Crystal	Symmetry	Method	Result
rhombohedral Al4PN3	R3m	PBE+D3	density of states N(E) averaged over approximately E_F ± 0.2 eV 0.116 states/eV per atom
C15 LaMg2	Fd-3m	PET-MAD-S 1.6 (machine-learned potential)	shear modulus (VRH average) 19.38 GPa; E_VRH 48.45 GPa; C11 61.32 GPa; C12 17.71 GPa; C44 17.92 GPa; ν_VRH 0.250